We ran r²SCAN on Vac(Co)⁰ (next to 11 Co and 1 Cu) in tetragonal Co₈Cu (I4/mmm) (27 atoms per supercell) and found that its DOS near E_F (about ±0.4 eV) is 0.765 states/eV per atom, its spin polarisation in the vicinity of the Fermi level is -66.17 %, its total spin moment per cell is 42.07 Bohr magnetons and its maximum local spin moment is 1.976 Bohr magnetons. When Mg(W) (12-fold site) in A15 tungsten (substitution level 1/32) is calculated with PBEsol, the DOS near E_F (about ±0.4 eV) is 0.486 states/eV per atom. We ran BEEF-vdW on tetragonal Pd₅SnSe (P4/mmm) and found that its DOS near E_F (about ±0.4 eV) is 0.567 states/eV per atom. When Cd(Ca) in orthorhombic dicalcium cuprate (Immm) (substitution level 1/10) is calculated with PBEsol, the DOS near E_F (about ±0.4 eV) is 0.130 states/eV per atom. We ran HISS on Ni(Co) (6-fold site) in cubic Zr₄Co₇Ge₆ (Im3̄m) (substitution level 1/14) and found that its DOS near E_F (about ±0.4 eV) is 0.335 states/eV per atom. We ran HSE06 on triclinic Nb₁₀Ga₃Sn₃ (P1) and found that its DOS near E_F (about ±0.4 eV) is 0.485 states/eV per atom. When trigonal LuLi₂Ag₃ (P3̄m1) is calculated with r²SCAN, the DOS near E_F (about ±0.4 eV) is 0.455 states/eV per atom. When Ti(Al)⁰ in hexagonal Ti₃Co₂Al₃ (P6̄2m) (24 atoms per supercell) is calculated with vdW-DF2, the DOS near E_F (about ±0.4 eV) is 0.826 states/eV per atom. We ran r2SCAN+rVV10 on Lu(Y) in CaCu5-type YFe₅ (P6/mmm) (substitution level 1/6) and found that its DOS near E_F (about ±0.4 eV) is 0.748 states/eV per atom, its spin polarisation in the vicinity of the Fermi level is -60.88 %, its total spin moment per cell is 72.92 Bohr magnetons and its maximum local spin moment is 2.818 Bohr magnetons. We ran PBEsol on Pd(Al) in Zr₃AlC₂ MAX phase (substitution level 1/6) and found that its DOS near E_F (about ±0.4 eV) is 0.348 states/eV per atom. When NbVC (P3m1) is calculated with SOGGA11, the DOS near E_F (about ±0.4 eV) is 0.618 states/eV per atom. We ran r2SCAN+SOC on orthorhombic CaTi₂O₄ (Cmcm) and found that its DOS near E_F (about ±0.4 eV) is 0.416 states/eV per atom. We ran LDA on Ga(Sn) (next to 6 Nb and 6 Sn) in hexagonal TiNbCSn (P6̄m2) (substitution level 1/8) and found that its DOS near E_F (about ±0.4 eV) is 0.502 states/eV per atom. We ran r²SCAN on Fe(Mo) in trigonal molybdenum mononitride (P3m1) (substitution level 1/18) and found that its DOS near E_F (about ±0.4 eV) is 0.518 states/eV per atom, its spin polarisation in the vicinity of the Fermi level is -6.16 %, its total spin moment per cell is 3.172 Bohr magnetons and its maximum local spin moment is 3.275 Bohr magnetons. When Mo(Ta) in trigonal tantalum disilicide (P3₂12) (substitution level 1/9) is calculated with HISS, the DOS near E_F (about ±0.4 eV) is 0.214 states/eV per atom. We ran PBEsol on Cu(Zr)⁰ in cubic ZrNi₄Cu (F4̄3m) (24 atoms per supercell) and found that its DOS near E_F (about ±0.4 eV) is 0.932 states/eV per atom. When Cuᵢ⁰ in monoclinic In₅N₂PAs₂ (Cm) (30 atoms per supercell) is calculated with OFR2, the DOS near E_F (about ±0.4 eV) is 0.111 states/eV per atom. When Zn(Hf) in monoclinic hafnium disilicide (C2/c) (substitution level 1/10) is calculated with r2SCAN+SOC, the DOS near E_F (about ±0.4 eV) is 0.211 states/eV per atom. When tetragonal Ca₂PtPd (P4/mmm) is calculated with PBEsol, the DOS near E_F (about ±0.4 eV) is 0.307 states/eV per atom. We ran MS1 on a neutral Pd-on-Pt antisite in HfPtPdCu (I-4m2) (32-atom cell) and found that its DOS near E_F (about ±0.4 eV) is 0.349 states/eV per atom. When Pb(Al) in trigonal Zr₃CuAl₃Si₂ (P31m) (substitution level 1/9) is calculated with N12, the DOS near E_F (about ±0.4 eV) is 0.431 states/eV per atom. We ran HSE06 on Au(Zn) in orthorhombic Hf₂PdZnGe₂ (Pmc2₁) (substitution level 1/4) and found that its DOS near E_F (about ±0.4 eV) is 0.367 states/eV per atom. We ran vdW-DF-cx on P(C) (next to 3 Hf and 3 Zr) in rhombohedral Hf₂Zr₃C₂N₃ (R3m) (substitution level 1/8) and found that its DOS near E_F (about ±0.4 eV) is 0.249 states/eV per atom. We ran BLYP on tetragonal BaRh₂B₂ (I4/mmm) and found that its DOS near E_F (about ±0.4 eV) is 0.288 states/eV per atom.